Computed values

With revTPSS, we obtain for AsB2Ga2PSb2 (C2, no. 5) (remark: doubtful: it includes the strain energy of another functional's geometry) an energy of mixing ΔE_mix (reference states: GaBPSb and GaBAsSb, both in space group I212121) of -3.574 meV per atom.